First-principles data

LaWN₃ in #161
functional: HSE06 with spin-orbit coupling where it matters, at 300 K
n-type DOS effective mass md* at the HSE06 level: 2.69 m_0

Sr₂Zn₃O₅ in #38, carriers: both
functional: HSE06 with spin-orbit coupling where it matters, at 300 K
n-type DOS effective mass md* at the HSE06 level: 0.35 m_0
valence-band DOS effective mass md* from HSE06: 9.28 m_0

ZnAuGaS₃ in #8
functional: HSE06 with spin-orbit coupling where it matters, at 300 K
n-type DOS effective mass md* at the HSE06 level: 0.17 m_0

ZrSnTe₄ in #36
functional: HSE06 with spin-orbit coupling where it matters, at 300 K
n-type DOS effective mass md* at the HSE06 level: 0.77 m_0

YMoO3 in Pnma
functional: HSE06 with spin-orbit coupling where it matters, at 300 K
remark: without spin-orbit coupling
n-type DOS effective mass md* at the HSE06 level: 1.11 m_0

ZnAu₂SnS₄ in #121
functional: HSE06 with spin-orbit coupling where it matters, at 300 K
n-type DOS effective mass md* at the HSE06 level: 0.09 m_0

AgCd₂GaTe₄ in #121
functional: HSE06 with spin-orbit coupling where it matters, at 300 K
n-type DOS effective mass md* at the HSE06 level: 0.10 m_0